First-principles data

In₂AuCa [Cmcm], Na(Ca), sublattice concentration 1/8 by DFT-HSE06 → N(E) within ~0.4 eV of EF 0.274 states/eV per atom
ZnPd₆W [P4/mmm], V(Zn)[0], supercell size: 32 atoms by DFT-r2SCAN → N(E) within ~0.4 eV of EF 0.468 states/eV per atom
La3CrAl3Ge2 [P31m], neutral Ge vacancy, 27-atom cell by DFT-HSE06 → N(E) within ~0.4 eV of EF 0.346 states/eV per atom, spin polarization around the Fermi energy -5.08 %, total spin magnetic moment of the cell 10.72 μB, largest single-site spin moment (m_max) 3.721 μB
Pd₂BaGeAs [I4/mmm], V(Pd)[0] (5-fold site), supercell size: 30 atoms by DFT-HSE06 → N(E) within ~0.4 eV of EF 0.314 states/eV per atom